When Ni₂Te (Cmcm) (under biaxial strain of +0.5% in the (010) plane) is calculated with r2SCAN+rVV10, the longest Te bond length in the first coordination shell is 2.480 angstrom and the strain perpendicular to the (010) plane is -0.572 %.

When Sb₄Se₄TeS (P2/m) (under biaxial strain of -0.5% in the (001) plane) is calculated with r2SCAN+D3(BJ), the longest Te bond length in the first coordination shell is 3.096 angstrom and the strain perpendicular to the (001) plane is 0.506 %.